DFT results

[DFT-PBEsol] (11-20)-oriented iridium monoboride surface (P-6m2, No. 187), t_film = 13.6 Å: surface energy σ = 2.54 J/m2
[DFT-r2SCAN] (1 0 0)-oriented Sc2S2Se surface (Immm, No. 71), t_film = 11.1 Å: surface energy σ = 1.03 J/m2
[HSE03] (0 1 0)-oriented CsVCl6 surface (C2/m, No. 12), t_film = 13.8 Å (remark: doubtful: it includes the strain energy of another functional's geometry): surface energy σ = 0.03 J/m2
[DFT-r2SCAN] (1 0 0)-oriented Zr2Rh2In surface (P4/mbm, No. 127), t_film = 7.5 Å: surface energy σ = 1.81 J/m2
[PET-MAD-S 1.6 (machine-learned potential)] (1 1 0)-oriented CuAlGe surface (F-43m, No. 216), t_film = 4.1 Å: surface energy σ = 1.02 J/m2
[DFT-HSE06] (1 1 0)-oriented Ba4P2O surface (Cmce, No. 64), t_film = 13.0 Å: surface energy σ = 0.55 J/m2
[DFT-HSE06] (1 1 0)-oriented MgW4Ir5 surface (P4/mmm, No. 123), t_film = 5.9 Å (remark: doubtful: it includes the strain energy of another functional's geometry): surface energy σ = 3.41 J/m2
[DFT (LDA)] Cd2Zn2S3Se (R3m), (11-20) surface, 10.0 Å film (remark: doubtful: it includes the strain energy of another functional's geometry): surface energy σ = 0.59 J/m2
[PET-OMat-S (machine-learned potential)] orthorhombic BeSiN2 (Pna21), (010) surface, 14.4 Å film: surface energy σ = 2.39 J/m2
[DFT-r2SCAN] (1 1 0)-oriented NbPd surface (P4/mmm, No. 123), t_film = 5.9 Å: surface energy σ = 2.23 J/m2
[PET-OMat-S (machine-learned potential)] CdHgSSe (P3m1), (11-20) surface, 8.5 Å film: surface energy σ = 0.17 J/m2
[MACE-MPA-0 (machine-learned potential)] (0 1 0)-oriented Mg2Zn3S4Se surface (Cm, No. 8), t_film = 5.9 Å: surface energy σ = 0.48 J/m2
[DFT-HSE06] (0001)-oriented PtCu3 surface (P63/mmc, No. 194), t_film = 4.2 Å (remark: doubtful: it includes the strain energy of another functional's geometry): surface energy σ = 1.42 J/m2
[WC] CaBSi (P-6m2), (11-20) surface, 8.8 Å film (remark: doubtful: it includes the strain energy of another functional's geometry): surface energy σ = 1.57 J/m2
[HISS] (0 1 0)-oriented Y4AlSe2 surface (Cmcm, No. 63), t_film = 13.2 Å (remark: doubtful: it includes the strain energy of another functional's geometry): surface energy σ = 0.99 J/m2
[DFT-r2SCAN] (11-20)-oriented BaLaAu2Sn2 surface (P-3m1, No. 164), t_film = 4.8 Å: surface energy σ = 0.84 J/m2